Calculated properties

1. Li1 Lu1 Mg18 S4 Se16 in P3m1: r2SCAN meta-GGA density 4.13 g/cm^3, formation energy with respect to competing phases 34 meV atom⁻¹, cohesion energy 3.75 eV/atom
2. Sc3Ir4Al in P4/mmm: DFT (PBEsol) density 12.50 g/cm^3, formation energy with respect to competing phases 17 meV atom⁻¹, density of states at the Fermi energy 0.12 per eV per atom
3. ordered MgIn2Se1.5S2.5 in Cm: r2SCAN+rVV10 density 4.62 g/cm^3, formation energy with respect to competing phases 18 meV atom⁻¹, cohesion energy 3.69 eV/atom
4. ordered Hf0.5Zr0.5Os in P4/mmm: r2SCAN meta-GGA density 15.60 g/cm^3, formation energy with respect to competing phases 2 meV atom⁻¹, cohesion energy 7.77 eV/atom, density of states at the Fermi energy 0.15 per eV per atom
5. Mo3 N4 Ti1 in Amm2: r2SCAN meta-GGA density 8.21 g/cm^3, cohesion energy 5.94 eV/atom, density of states at the Fermi energy 0.393 per eV per atom
6. Cs1 Pb1 Sb1 Zn1 in I4/mmm: r2SCAN+rVV10 density 6.14 g/cm^3, cohesion energy 2.35 eV/atom, density of states at the Fermi energy 0.286 per eV per atom
7. InZr3N4 in R-3m: r2SCAN meta-GGA density 7.52 g/cm^3, cohesion energy 6.19 eV/atom, density of states at the Fermi energy 0.352 per eV per atom
8. SiI2 (silicon diiodide) in P-3m1: r2SCAN+rVV10 density 4.58 g/cm^3, formation energy with respect to competing phases 310 meV atom⁻¹, cohesion energy 2.61 eV/atom
9. PbMoO4 (lead molybdenum oxide) in P21/c: r2SCAN meta-GGA density 6.67 g/cm^3, cohesion energy 5.24 eV/atom; vs experiment: PbMoO4 (wulfenite, I41/a): density = 6.8 g/cm³ (specific gravity)
10. ordered GaGeSe0.5S0.5 in P3m1: r2SCAN+D4 density 4.73 g/cm^3, formation energy with respect to competing phases 33 meV atom⁻¹
11. TlGaO2 in P212121: r2SCAN+rVV10 density 8.15 g/cm^3, cohesion energy 4.36 eV/atom
12. SnWO4 (tin(II) tungstate) in I41/a: r2SCAN meta-GGA density 7.05 g/cm^3, formation energy with respect to competing phases 79 meV atom⁻¹, cohesion energy 5.71 eV/atom
13. F6 Mg2 Mn1 in P42/mnm: r2SCAN+U density 3.46 g/cm^3, formation energy with respect to competing phases 7 meV atom⁻¹
14. Ba1 Ca1 N3 Ta1 in P21: r2SCAN meta-GGA density 5.87 g/cm^3, formation energy with respect to competing phases 29 meV atom⁻¹, cohesion energy 5.78 eV/atom
15. Al1 Se2 Tl1 in I4/mcm: r2SCAN+rVV10 density 6.25 g/cm^3, formation energy with respect to competing phases -71 meV atom⁻¹, cohesion energy 3.75 eV/atom
16. Sr2Mg2Ta3Fe2Ni2Sb5S2 in I-4m2: r2SCAN meta-GGA density 7.40 g/cm^3, cohesion energy 4.55 eV/atom, density of states at the Fermi energy 0.174 per eV per atom